Computed values

- KFeAlH₆ (potassium iron aluminum hydride) (#216), ISPIN = 1: PBE V/N 10 A^3/atom